DFT results

Calculations on the (110) tetragonal zirconium titanate surface (I4$_1$md) (t$_{film}$ = 9.4 Å) with MACE-MPA-0 (machine-learned potential) yield a surface energy of 0.70 J/m².
Calculations on the (11-20) hexagonal KLuO$_2$ surface (P6$_3$/mmc) (t$_{film}$ = 6.7 Å) with DFT-PBEsol yield a surface energy of 1.06 J/m².
With DFT (r2SCAN), we obtain for the (110) orthorhombic YZr$_2$Ga surface (Cmcm) (t$_{film}$ = 8.3 Å) a surface energy of 1.57 J/m².
Calculations on the (0001) rhombohedral Fe$_2$Ir$_3$ surface (R-3m) (t$_{film}$ = 10.6 Å) with DFT-PBEsol yield a surface energy of 2.05 J/m².
With hybrid DFT (HSE06), we obtain for the (100) surface of Ir8Pt (I4/mmm) (8.1 Å film) (remark: doubtful: it includes the strain energy of another functional's geometry) a surface energy of 3.27 J/m².
With DFT-PBEsol, we obtain for the (10-11) rhombohedral Fe$_3$Ge$_2$ surface (R-3m) (t$_{film}$ = 8.3 Å) a surface energy of 1.71 J/m².
Calculations on the (010) monoclinic GaAlAsSb surface (Cm) (t$_{film}$ = 10.6 Å) with DFT-PBEsol yield a surface energy of 0.50 J/m².
Calculations on the (110) tetragonal HfTiMoNi surface (P4mm) (t$_{film}$ = 9.0 Å) with vdW-DF-C09 yield a surface energy of 2.61 J/m².
With PBEsol+D3(BJ), we obtain for the (100) tetragonal Hg$_5$Se$_2$Te$_3$ surface (I-4m2) (t$_{film}$ = 9.0 Å) (remark: doubtful: it includes the strain energy of another functional's geometry) a surface energy of 0.51 J/m².
Calculations on the (110) surface of Heusler ZrNi2In (Fm-3m) (8.8 Å film) with DFT (r2SCAN) yield a surface energy of 1.62 J/m².
Calculations on the (010) monoclinic strontium disulfide surface (C2/c) (t$_{film}$ = 9.0 Å) with hybrid DFT (HSE06) yield a surface energy of 0.69 J/m².
With DFT-PBEsol, we obtain for the (100) tetragonal Fe$_3$Co surface (P4/nmm) (t$_{film}$ = 4.2 Å) a surface energy of 3.04 J/m².